At the DFT (PBEsol) level, LaTaO4 in I41/amd shows a shear modulus (Hill average) of 35.56 GPa, a Young's modulus (Hill average) of 96.97 GPa, an elastic constant C11 of 206.2 GPa, an elastic constant C12 of 51.83 GPa and an elastic constant C13 of 76.82 GPa.

According to MACE-MPA-0 (machine-learned potential), Fe3As in P63/mmc has a shear modulus (Hill average) of 22.31 GPa, a Young's modulus (Hill average) of 62.96 GPa, an energy relative to the Pm-3m structure of 8.03 meV/atom, a Poisson's ratio (Hill average) of 0.411, a longitudinal speed of sound in a polycrystal of 4.144 km/s and a transverse speed of sound in a polycrystal of 1.612 km/s.

According to PET-OMat-S (machine-learned potential), La2PdCuGe2 in P-6m2 has a shear modulus (Hill average) of 25.57 GPa, a Young's modulus (Hill average) of 68.93 GPa, an elastic constant C11 of 126.9 GPa, an elastic constant C12 of 73.54 GPa, an elastic constant C13 of 56.74 GPa and an elastic constant C33 of 80.55 GPa.

At the EAM (force field) level, Ta5Pd in P4/mmm shows a shear modulus (Hill average) of 61.54 GPa, a Young's modulus (Hill average) of 166.6 GPa, an elastic constant C11 of 242.3 GPa, an elastic constant C12 of 161.6 GPa, an elastic constant C13 of 163.4 GPa and an elastic constant C33 of 240.9 GPa.

According to SevenNet-l3i5 (machine-learned potential), CrMoO6 in P4/mmm has a shear modulus (Hill average) of 73.71 GPa, a Young's modulus (Hill average) of 190.8 GPa, an elastic constant C11 of 411.2 GPa, an elastic constant C12 of 36.71 GPa, an elastic constant C13 of 22.54 GPa and an elastic constant C33 of 406.1 GPa.

At the MACE-MPA-0 (machine-learned potential) level, Mg2GeS4 in P-3m1 (using the Mg2SiS4 cell parameters) shows a shear modulus (Hill average) of 25.98 GPa, a Young's modulus (Hill average) of 68.56 GPa, an elastic constant C11 of 88.69 GPa, an elastic constant C12 of 48.44 GPa, an elastic constant C13 of 40.72 GPa and an elastic constant C33 of 141.0 GPa.

At the SevenNet-l3i5 (machine-learned potential) level, Ru3NiGa4 in R-3m shows a shear modulus (Hill average) of 37.04 GPa, a Young's modulus (Hill average) of 104.2 GPa, an elastic constant C11 of 232.6 GPa, an elastic constant C12 of 165.8 GPa, an elastic constant C13 of 155.8 GPa and an elastic constant C33 of 255.8 GPa.

At the r2SCAN+D3(BJ) level, MgAl2SnO6 in P-3m1 shows a shear modulus (Hill average) of 64.93 GPa, a Young's modulus (Hill average) of 158.6 GPa, an elastic constant C11 of 328.1 GPa, an elastic constant C12 of 110.4 GPa and an elastic constant C13 of 49.36 GPa.

According to SOGGA, VAu3 in Pm-3m (using the VPt3 cell parameters) (remark: doubtful) has a shear modulus (Hill average) of 40.07 GPa, a Young's modulus (Hill average) of 115.6 GPa, an elastic constant C11 of 349.4 GPa, a Poisson's ratio (Hill average) of 0.442, a longitudinal speed of sound in a polycrystal of 4.548 km/s and a transverse speed of sound in a polycrystal of 1.467 km/s.

According to SevenNet-0 (machine-learned potential), Nb7Rh6 in R-3m has a shear modulus (Hill average) of 34.14 GPa, a Young's modulus (Hill average) of 96.92 GPa, an elastic constant C11 of 242.6 GPa, an elastic constant C12 of 160.0 GPa, an elastic constant C13 of 180.3 GPa and an elastic constant C33 of 304.4 GPa.

According to PET-OMat-S (machine-learned potential), La2NdAg in I4/mmm has a shear modulus (Hill average) of 17.61 GPa, a Young's modulus (Hill average) of 44.48 GPa, an elastic constant C11 of 57.12 GPa, an elastic constant C12 of 19.24 GPa, an elastic constant C13 of 24.81 GPa and an elastic constant C33 of 35.15 GPa.

At the DFT (PBEsol) level, CoAg2Cu2 in I4/mmm shows a shear modulus (Hill average) of 45.24 GPa, a Young's modulus (Hill average) of 123.4 GPa, an elastic constant C11 of 226.2 GPa, an elastic constant C12 of 92.91 GPa, an elastic constant C13 of 140.2 GPa and an elastic constant C33 of 160.3 GPa.

At the r2SCAN+D3(BJ) level, AlSe in P63mc (using the GaSe cell parameters) shows a shear modulus (Hill average) of 21.43 GPa, a Young's modulus (Hill average) of 53.72 GPa, an elastic constant C11 of 100.8 GPa, an elastic constant C12 of 28.27 GPa and an elastic constant C13 of 13.12 GPa.

According to DFT (PBEsol), LaO2 in C2/m has a shear modulus (Hill average) of 54.50 GPa, a Young's modulus (Hill average) of 143.6 GPa, a Poisson's ratio (Hill average) of 0.318, a longitudinal speed of sound in a polycrystal of 5.698 km/s and a transverse speed of sound in a polycrystal of 2.946 km/s.

According to PET-OMat-S (machine-learned potential), Cr2NbWN4 in P3m1 has a shear modulus (Hill average) of 34.95 GPa, a Young's modulus (Hill average) of 99.70 GPa, an elastic constant C11 of 294.9 GPa, an elastic constant C12 of 201.0 GPa, an elastic constant C13 of 183.3 GPa and an elastic constant C33 of 310.4 GPa.

At the DFT (PBEsol) level, Ge2Sn2STe3 in P4/mmm shows a shear modulus (Hill average) of 29.16 GPa, a Young's modulus (Hill average) of 74.14 GPa, an elastic constant C11 of 95.38 GPa, an elastic constant C12 of 60.82 GPa, an elastic constant C13 of 6.92 GPa and an elastic constant C33 of 146.6 GPa.

At the SevenNet-l3i5 (machine-learned potential) level, RuPtNi4Si6 in Pmm2 (remark: doubtful: it relaxed to a cell whose proportions differ from the given one's by over 8%) shows a shear modulus (Hill average) of 56.48 GPa, a Young's modulus (Hill average) of 154.6 GPa, a Poisson's ratio (Hill average) of 0.369, a longitudinal speed of sound in a polycrystal of 5.849 km/s, a transverse speed of sound in a polycrystal of 2.666 km/s and an elastic Debye temperature of 388.8 K.

According to MACE-MPA-0 (machine-learned potential), Sr2In6Sn in P-3m1 has a shear modulus (Hill average) of 4.67 GPa, a Young's modulus (Hill average) of 13.29 GPa, an elastic constant C11 of 35.69 GPa, an elastic constant C12 of 29.58 GPa, an elastic constant C13 of 23.52 GPa and an elastic constant C33 of 39.62 GPa.

At the PET-OMat-S (machine-learned potential) level, Co3Ni4Pd in P2/m shows a shear modulus (Hill average) of 88.26 GPa, a Young's modulus (Hill average) of 228.1 GPa, a Poisson's ratio (Hill average) of 0.292, a longitudinal speed of sound in a polycrystal of 5.653 km/s, a transverse speed of sound in a polycrystal of 3.063 km/s and an elastic Debye temperature of 451.8 K.

According to PET-OMat-S (machine-learned potential), Ru5Sn2Si in I4/mmm (remark: doubtful: it relaxed to a cell whose proportions differ from the given one's by over 8%) has a shear modulus (Hill average) of 60.72 GPa, a Young's modulus (Hill average) of 165.5 GPa, a highest zone-centre vibration of the computed cell of 283.4 cm⁻¹, a Poisson's ratio (Hill average) of 0.362, a longitudinal speed of sound in a polycrystal of 5.177 km/s and a transverse speed of sound in a polycrystal of 2.405 km/s.

According to MACE-MPA-0 (machine-learned potential), V2CrRu9 in P4/mmm has a shear modulus (Hill average) of 122.3 GPa, a Young's modulus (Hill average) of 317.7 GPa, an elastic constant C11 of 375.5 GPa, an elastic constant C12 of 206.8 GPa, an elastic constant C13 of 208.2 GPa and an elastic constant C33 of 370.0 GPa.

At the MACE-MPA-0 (machine-learned potential) level, Au3Cu in I4/mmm shows a shear modulus (Hill average) of 20.03 GPa, a Young's modulus (Hill average) of 57.26 GPa, an energy relative to the Pm-3m structure of 2.20 meV/atom and a Poisson's ratio (Hill average) of 0.430.

At the PET-OMat-S+D3(BJ) (machine-learned potential) level, Ga4AlInN6 in R3 shows a shear modulus (Hill average) of 99.83 GPa, a Young's modulus (Hill average) of 250.2 GPa, an elastic constant C11 of 316.0 GPa, an elastic constant C12 of 113.8 GPa, an elastic constant C13 of 82.08 GPa and an elastic constant C33 of 334.5 GPa.

According to rVV10, LuRuZn4 in F-43m has a shear modulus (Hill average) of 62.59 GPa, a Young's modulus (Hill average) of 159.0 GPa, an elastic constant C11 of 196.7 GPa, an elastic constant C12 of 74.64 GPa, an elastic constant C44 of 63.67 GPa and a Poisson's ratio (Hill average) of 0.270.